{"formula": "NiPdF₆", "sg": "R-3, No. 148", "case": "Co on the Ni site, site fraction 1/4", "xc": "DFT-PBEsol", "net spin magnetic moment per cell [Bohr magnetons]": 9, "largest atomic spin magnetic moment [Bohr magnetons]": 2.609}
{"formula": "La₂CN₃Cl", "sg": "Cmmm, No. 65", "case": "Se on the Cl site, site fraction 1/4", "xc": "DFT (r2SCAN)", "remark": "doubtful", "net spin magnetic moment per cell [Bohr magnetons]": 1, "largest atomic spin magnetic moment [Bohr magnetons]": 0.265}
{"formula": "ZrGe₂N₄", "sg": "R3m, No. 160", "case": "Fe on the Ge site (3-fold site), site fraction 1/8", "xc": "DFT (r2SCAN)", "net spin magnetic moment per cell [Bohr magnetons]": 4.002, "largest atomic spin magnetic moment [Bohr magnetons]": 3.402}
{"formula": "PdRb₂F₂Cl₂", "sg": "Cmmm, No. 65", "case": "Se on the Cl site, site fraction 1/8", "xc": "DFT (r2SCAN)", "net spin magnetic moment per cell [Bohr magnetons]": 1, "largest atomic spin magnetic moment [Bohr magnetons]": 0.437}
{"formula": "Fe₂Zn₂₅Se₂₇", "sg": "Imm2, No. 44", "case": "short dopant–dopant distance", "xc": "DFT (r2SCAN)", "net spin magnetic moment per cell [Bohr magnetons]": 8, "largest atomic spin magnetic moment [Bohr magnetons]": 3.441}
{"formula": "AlIn₃As₂Sb₂", "sg": "P1, No. 1", "case": "neutral In vacancy defect (site 1 of 3), 32 atoms/cell", "xc": "DFT (r2SCAN)", "remark": "doubtful", "net spin magnetic moment per cell [Bohr magnetons]": 0.483, "largest atomic spin magnetic moment [Bohr magnetons]": 0.103}
{"formula": "pyrochlore-type indium disilicate", "case": "Ga on the Si site, site fraction 1/8", "xc": "r2SCAN+D3(BJ)-ATM", "net spin magnetic moment per cell [Bohr magnetons]": 1, "largest atomic spin magnetic moment [Bohr magnetons]": 0.104}
{"formula": "K2Mg2Si2O7", "sg": "P-31m", "case": "neutral Si vacancy, 39-atom cell", "xc": "DFT (r2SCAN)", "net spin magnetic moment per cell [Bohr magnetons]": 4, "largest atomic spin magnetic moment [Bohr magnetons]": 0.899}
{"formula": "Al₄Ga₄NP₇", "sg": "P1, No. 1", "case": "Cd on the Ga site (site 1 of 4), site fraction 1/8", "xc": "r2SCAN+D4", "remark": "doubtful: the moment doesn't fit the electron count, so bands are partly filled on this k-mesh", "net spin magnetic moment per cell [Bohr magnetons]": 0.556, "largest atomic spin magnetic moment [Bohr magnetons]": 0.122}
{"formula": "zirconium germanate", "sg": "C2/c, No. 15", "case": "Sc on the Zr site, site fraction 1/4", "xc": "SCAN", "net spin magnetic moment per cell [Bohr magnetons]": 1, "largest atomic spin magnetic moment [Bohr magnetons]": 0.084}
{"formula": "beta-lutetium pyrosilicate", "case": "vanadium on the Si site, site fraction 1/6", "xc": "HLE16", "net spin magnetic moment per cell [Bohr magnetons]": 0.999, "largest atomic spin magnetic moment [Bohr magnetons]": 1.165}
{"formula": "FeNbO4", "sg": "C2/m", "xc": "DFT (r2SCAN)", "net spin magnetic moment per cell [Bohr magnetons]": 30, "largest atomic spin magnetic moment [Bohr magnetons]": 4.139}
{"formula": "K₃H₂F", "sg": "Immm, No. 71", "case": "O on the F site, site fraction 1/5", "xc": "PBEsol+D3(BJ)", "net spin magnetic moment per cell [Bohr magnetons]": 1, "largest atomic spin magnetic moment [Bohr magnetons]": 0.753}
{"formula": "hexagonal tungsten(VI) oxide", "sg": "P6/mmm, No. 191", "case": "Mn on the W site, 11.1% Mn doping", "xc": "DFT-PBEsol", "remark": "doubtful: the moment doesn't fit the electron count, so bands are partly filled on this k-mesh", "net spin magnetic moment per cell [Bohr magnetons]": 2.78, "largest atomic spin magnetic moment [Bohr magnetons]": 1.571}
{"formula": "ZnTlCl₃", "sg": "Cc, No. 9", "case": "neutral Cl vacancy defect (site 2 of 3), 30 atoms/cell", "xc": "DFT-PBEsol", "net spin magnetic moment per cell [Bohr magnetons]": 1, "largest atomic spin magnetic moment [Bohr magnetons]": 0.155}
{"formula": "LiNbO2", "sg": "P63/mmc", "case": "Pt substituting for Nb, 1 in 8", "xc": "DFT-PBEsol", "remark": "doubtful", "net spin magnetic moment per cell [Bohr magnetons]": 0.098, "largest atomic spin magnetic moment [Bohr magnetons]": 0.009}